VGa2PO8 in P-4, m/n superlattice, m = 2, n = 2; DFT (PBEsol); average volume per atom 16.9 Å3/atom
Ni3RuFeCa in P6/mmm, m/n superlattice, m = 1, n = 1; r2SCAN meta-GGA; average volume per atom 14.7 Å3/atom
ScAgCuIn in F-43m; PET-MAD-S 1.6 (machine-learned potential); average volume per atom 17.7 Å3/atom
SnHf2 in I4/mcm; DFT (PBEsol); average volume per atom 21.6 Å3/atom